Calculated properties

- nitrogen incorporated in place of oxygen in an amorphous oxide of In, Ga and Zn in the atomic ratio 3:1:1, where the host O atom was bonded to Zn at 1.96, 2.06 and 2.14 Å and to In at 2.08 Å: DFT (r2SCAN) (remark: a learned potential made the glass; not checked against measurements, and a related check on crystals missed; a single hole may be bound too weakly; one site in one model; in a larger cell the conduction band may take its electrons) (0/−1) acceptor level below the conduction band -0.14 eV, acceptor ionization energy (0/−1) 1.45 eV
- monoclinic P21/c Hf$_{0.5}$Zr$_{0.5}$O$_2$ with 6.25% cation-site La doping and 1.56% of O sites vacant for charge compensation, polar-phase (001) in-plane lattice, ε$_∥$ = 0%, this phase in its lowest-energy epitaxial orientation, single quasirandom Hf$_{15}$Zr$_{15}$La$_2$O$_{63}$ supercell: DFT (LDA) (remark: not checked against measurements) shortest cell edge in the pseudocubic setting 5.022 Å, intermediate pseudocubic lattice parameter 5.225 Å, length of the longest pseudocubic cell edge 5.233 Å
- surface obtained from bare rutile TiO$_2$(110) by removing 7.8 O per nm² and incorporating 2 Cl for every O lost, reaction O(surface) + 2 HCl(g) → 2 Cl(surface) + H2O(g), A = 1.15 nm² per surface cell: RPBE//r2SCAN+rVV10 (remark: not checked against measurements; a rebuilt layer, which a real surface needn't reach; sensitive to the slab's thickness) ΔE$_r$ averaged over coverage from 0 to this value 0.26 eV, mean energy change of the reaction on going from 5.2 nm⁻² to this coverage 0.90 eV
- a free-standing (001) film of 6 cation layers cut from polar orthorhombic (Pca21) ZrO2, polar axis c, at +1.5% biaxial strain, bare, faces named by its polarization as cut: HSE06 on r2SCAN+rVV10 geometries (remark: not checked against measurements; the film left that phase as it relaxed, and what it became depends on the search) surface excess energy per unit area, averaged over both sides and referenced to the equally strained crystal 1.333 J m-2, ΔE vs. unstrained bulk m-phase (P21/c) 467.9 meV per cation, vacuum level (VL) offset of the +P face with respect to the −P face -0.01 eV
- Al(C$_2$H$_5$)$_3$* on Al/Ni-terminated NiAl(110): RPBE//rev-vdW-DF2 (remark: the same calculation in rev-vdW-DF2 missed its lab check) adsorption energy (negative values indicate binding) 0.16 eV, formation energy, ΔE$_{form}$, using solid Al, CH$_4$ gas and H$_2$ gas as references 5.12 eV
- gas-phase reaction Si(CH3)3(NHSi(CH3)3) + SiF(OSiH3)3 → SiF(CH3)3 + Si(CH3)3(NHSi(OSiH3)3), second reactant: a molecular model of a fluoride; surface modeled: silica: r2SCAN-D4//ωB97X-D3(BJ) (remark: not checked against measurements; part of the path wasn't followed, so the barrier may be higher) singlet TS enthalpy relative to isolated reactants (T = 298 K) 92.0 kJ mol⁻¹
- surface reaction SiH$_3$OCH(CH$_2$N(CH$_3$)$_2$)(CH$_3$)(ads) → dmap(ads) + SiH$_3$(ads) on Ni(111), dmap: 1-dimethylamino-2-propoxide: harmonic transition-state theory on optB88-vdW//rev-vdW-DF2 (remark: the same calculation in rev-vdW-DF2 missed its lab check on barriers; the path may rise further; it probably has a faster way to split; only an estimate, as no saddle converged; further bonds break past the saddle) log10 k$_{fwd}$ (s⁻¹) at 200 °C 9.9, log10 k$_{fwd}$ (s⁻¹) at 300 °C 10.3, log10 k$_{fwd}$ (s⁻¹) at 400 °C 10.6, common logarithm of the rate constant of the back reaction in s⁻¹ per site, at 300 °C and unit coverages 0.6, common logarithm of the reaction probability per molecule striking the surface from the gas at 300 °C 0.0
- otherwise hydrogen-terminated Si(001)-2×1 surface, reaction AlCl3(g) → AlCl2* + Cl* (dissociative adsorption) at the two atoms of one dimer (bare Si and bare Si), lateral cell size 2.36 nm²: transition-state theory on RPBE//r2SCAN+rVV10 (remark: r2SCAN+rVV10 missed its lab check on barriers; the saddle may be that of another motion) common logarithm of the rate coefficient in s⁻¹ for reaction from the adsorbed state at T = 400 °C 12.1, common logarithm of the rate coefficient in s⁻¹ for reaction from the adsorbed state at T = 600 °C 12.2, common logarithm of the rate coefficient in s⁻¹ for reaction from the adsorbed state at T = 800 °C 12.3, common logarithm of the rate coefficient in s⁻¹ for reaction from the adsorbed state at T = 1000 °C 12.3
- t-phase ZrO$_2$ (P42/nmc) with 6.25% Lu (cation-site basis) and 1.56% compensating O vacancies (O-site basis), polar-phase (111) in-plane lattice, ε$_∥$ = 0%, this phase in its lowest-energy epitaxial orientation, single quasirandom Zr$_{30}$Lu$_2$O$_{63}$ supercell: r2SCAN+rVV10 average AIM (Bader) charge of Lu 2.24 e, average AIM (Bader) charge of Zr 2.69 e, average AIM (Bader) charge of O -1.35 e
- zinc-blende CdS in F$\bar{4}$3m, #216, substitutional Y on the Cd site: HSE06 + a hydrogenic model with r2SCAN's band mass (remark: this method missed its lab check) (+1/0) donor level above the valence band 2.08 eV, donor ionization energy (+1/0) 0.03 eV
- amorphous In-Ga-Zn oxide (In:Ga:Zn = 5:1:3), Ga atom (bonded to 4 O at 1.77 to 1.88 Å), defect-free, quenched sample 2: DFT (r2SCAN) (remark: such values missed their lab check; a learned potential made the glass; the sign means little, as η is near 1) ⁷¹Ga C_Q -17.7 MHz, EFG asymmetry parameter η 0.90
- CrB-type SrGe, r²SCAN meta-GGA geometry, axes labelled b, a, c from longest to shortest: PBEsol + Boltzmann transport with a constant mean free path (remark: the same calculation in r2SCAN missed its lab check; so anisotropic that a polycrystal's value can lie far from the mean) 295 K Hall concentration (unsigned, from the mean Hall coefficient) 0.741 ×10²² cm⁻³, μ$_H$(295 K) per nm of mean free path 2.46 cm²/Vs
- AlN(10-10), with one OH on each top Al and one H on each top N, etch step *Al + *OH + HF(g) → *Al-F + H2O(g) (HF turning OH into H2O), 0.93 nm² cell: rev-vdW-DF2//r2SCAN+rVV10 (remark: not checked against measurements; the surface is metastable, as it has a lower form) binding energy of the reactant to the surface (negative if bound) -0.74 eV, E(separated products) − E(separated reactants) -0.40 eV, reaction energy E$_{rxn}$ (separated reactants to separated products, best of the sites sampled) -0.40 eV, reaction energy before product desorption (relative to isolated reactants) -0.79 eV, energy required to desorb the volatile reaction product 0.39 eV
- pristine TiN(100), reaction HfCp(OMe)3 → Hf(C5H5)(OMe)2* + OMe* (HfCp(OMe)3 = (cyclopentadienyl)trimethoxohafnium), slab cell with a surface area of 1.16 nm²: r2SCAN+rVV10 (remark: crowded by its periodic images) transition-state Bader charge of the reacting Ti atom 1.85 e, transition-state Bader charge of the reacting Hf atom 2.22 e, transition-state Bader charge of the reacting O atom -1.21 e
- Ta$_2$Si in I4/mcm, #140, substitutional C on the Si site: PBEsol + defect scattering theory (remark: not checked against measurements; spin-orbit coupling would change it) average residual resistivity per at.% over crystal directions, dilute limit 13.8 μΩ cm per at.%
- dissociation of gas-phase BCl$_2$(NH$_3$) on electron capture into neutral Cl and a loose fragment complex of overall formula BCl(NH$_3$)⁻: r2SCAN-D4//ωB97X-D3(BJ) (remark: not checked against measurements) 0 K thermochemical threshold energy 4.54 eV
- O at an interstitial site in amorphous In-Ga oxide (In:Ga = 3:1 at. ratio), where, in charge state 0, a peroxide bond joins an O lying 2.04 Å from Ga and 2.14 Å from In to an O lying 2.16, 2.32 and 2.40 Å from three In atoms, E$_F$ at the conduction band bottom, referenced to half the energy of O$_2$: DD-PBE0 (remark: a learned potential made the glass; not checked against measurements, and a related check on crystals missed; one site in one model) energy required to form the defect in charge state 0 0.95 eV, energy required to form the defect in charge state -2 -0.62 eV
- gas-phase ion-pair formation e⁻ + ZnH(NHtBu) → Zn(NHtBu)⁺ + H⁻ + e⁻: PBE0-D3(BJ)//ωB97X-D3(BJ) (remark: not checked against measurements) 0 K thermochemical threshold energy 10.08 eV
- HfO$_2$ in the tetragonal P42/nmc phase with 6.25% tin substitution on the cation sublattice, polar-phase (111) in-plane lattice, ε$_∥$ = 0%, this phase in its lowest-energy epitaxial orientation, single quasirandom Hf$_{30}$Sn$_2$O$_{64}$ supercell: DFT (r2SCAN) (remark: not checked against measurements; the tetragonal cell is distorted, and is tetragonal only on average) theoretical E$_{gap}$ (counting any defect levels) 4.84 eV
- CH$_3$CH$_2$CH adsorbed on Si-terminated IrSi(011) (axes b < a < c): rev-vdW-DF2 sum of net atomic Bader charges over the adsorbate -0.73 e, work function shift on adsorption at 1 adsorbate per 1.57 nm² -0.19 eV, largest harmonic frequency of the adsorbed species 3006 cm^-1
- Na + Hf system (two neutral atoms in free space), state: lowest found, energy reference: free atoms: scalar-relativistic ωB97M-V (remark: not checked against measurements; lacks spin-orbit coupling, which matters here) interaction potential at an internuclear distance of 0.9 Å 139.3 eV, interaction potential at an internuclear distance of 1 Å 92.32 eV, interaction potential at an internuclear distance of 1.1 Å 62.19 eV, interaction potential at an internuclear distance of 1.2 Å 42.18 eV, interaction potential at an internuclear distance of 1.3 Å 28.64 eV, interaction potential at an internuclear distance of 1.4 Å 19.63 eV
- o-ZrO$_2$:Si (Pca2₁, 12.5% of cations) with the dopants filling successive neighbouring cation planes stacked along [100], no applied stress, Zr$_{28}$Si$_4$O$_{64}$ model cell, single-domain crystal, axis convention: 1 the longest axis, 3 parallel to P on the fluorite-referenced branch: hybrid DFT (HSE06) (remark: not checked against measurements; functionals disagree widely) piezoelectric coefficient e$_{33}$ -1.14 C/m²
- H at an interstitial site in amorphous Ga-Zn oxide (Ga:Zn = 2:1 at. ratio), sample #6, 168 atoms: HSE06 (relaxed in HSE06) (remark: a learned potential made the glass; the activation energy is too high, to judge by measurements; the highest saddle's energy is only estimated) macroscopic migration barrier, highest saddle on the easiest long-range path minus deepest-site energy, q = +1 1.39 eV
- gas-phase reaction InMe2(OtBu) → InMe2(OH) + Me2C=CH2: ωB97M-V//PBE0-D3(BJ) (remark: not checked against measurements) reaction enthalpy ΔH$_r$ at T = 298 K 59.6 kJ mol⁻¹, reaction free energy at 298 K and 1 bar 5 kJ mol⁻¹, reaction free energy at 500 K and 1 bar -34 kJ mol⁻¹, reaction free energy at 700 K and 1 bar -73 kJ mol⁻¹
- amorphous Al$_2$O$_3$ surface bearing 7.2 OH groups per nm², reaction O-H* + MoOCl4 → O-MoOCl3* + HCl at a full inhibitor layer of acetic acid (bound by AcOH + OH* → C2H3O2* + H2O; 5.4 per nm²), slab cell with a surface area of 1.11 nm²: r2SCAN+rVV10 (remark: not checked against measurements; one patch of a glass that a learned potential made; the reference layer relaxed to a lower form; the slab has a lower form) TS energy relative to separated reactants 2.00 eV, reaction barrier from the adsorbed state 3.02 eV, E$_{TS}$(inhibited) − E$_{TS}$(uninhibited), each at its best site 3.27 eV, final-state energy with products adsorbed, relative to reactants at infinite separation 0.62 eV, ΔE, separated reactants → separated products 0.97 eV
- amorphous HfO$_2$ surface bearing 6.7 OH groups per nm², reaction O-H* + benzaldehyde → O-(benzaldehyde·H)*, at a gas pressure of 10 Pa, in a 1.19 nm² simulation cell: transition-state theory on optB88-vdW//r2SCAN+rVV10 (remark: r2SCAN+rVV10 missed its lab check on sticking probabilities; one patch of a glass that a learned potential made; the product can fall back, so it assumes a further step that takes 1 s; with estimated vibrations) log10 of the net rate per site in s⁻¹ at 150 °C, ignoring competing reactions -9.4, log10 of the net rate per site in s⁻¹ at 250 °C, ignoring competing reactions -9.1, log10 of the net rate per site in s⁻¹ at 350 °C, ignoring competing reactions -10.0, log10 of the net rate per site in s⁻¹ at 450 °C, ignoring competing reactions -10.6
- reaction Ru(chd)(CO)2* → Ru(chd)(CO)* + CO* on Ru(10-11), chd: 1,3-cyclohexadiene: harmonic transition-state theory on r2SCAN+rVV10//rev-vdW-DF2 (remark: the same calculation in rev-vdW-DF2 missed its lab check on barriers; no saddle was found on the path) log10 k$_{fwd}$ (s⁻¹) at 200 °C 11.4, log10 k$_{fwd}$ (s⁻¹) at 300 °C 12.0, log10 k$_{fwd}$ (s⁻¹) at 400 °C 12.4, common logarithm of the rate constant of the back reaction in s⁻¹ per site, at 300 °C and unit coverages 4.7
- β-Ga$_2$O$_3$ (C2/m) with 5.56% H occupancy of the O sublattice (N_H = 3.2×10²¹ cm⁻³), neutral dopants periodically arranged on C$_s$ sites adjoining 3 Ga (including 1 tetrahedral), undoped lattice constants from r2SCAN, SOC omitted: HSE06 on r2SCAN geometries (remark: not checked against measurements; another form is close in energy, and other methods may prefer it; its carriers are neither clearly free nor bound) theoretical bandgap shift upon doping, measured between the host-like band edges 0.366 eV
- AlIr in Pm$\bar{3}$m, #221, self-supporting film (orientation (110), thickness 1.06 nm), 5-atomic-layer slab, ordered Cl adsorption on the top side at a coverage of 7.9 × 10¹⁴ atoms/cm²: PBEsol on rescaled r2SCAN geometries Fermi-level DOS normalized per conductor atom 0.292 states/(eV atom)
- germanium impurity at the CSL Σ9 (221)[1$\bar{1}$0] symmetric tilt boundary in fcc copper, solute swapped for a Cu atom 3.4 Å from the plane of the boundary, one per 0.77 nm² of boundary area: DFT (r2SCAN) (remark: this method missed its lab check) solute binding energy relative to a substitutional site in bulk Cu, negative if bound 0.08 eV
- isobutane adsorbed on α-cristobalite SiO2(101) with 4.9 single silanols per nm², coverage 0.61 per nm², intact: RPBE-D3//r2SCAN+rVV10 (remark: the same calculation in r2SCAN+rVV10 missed its lab check) E$_{ads}$ (negative for stable adsorption) -0.35 eV
- gaseous Cu(acac)(NH3)⁺, cation of: (acetylacetonato)(ammine)copper: ωB97M-V//ωB97X-D3(BJ) ground state multiplicity M 2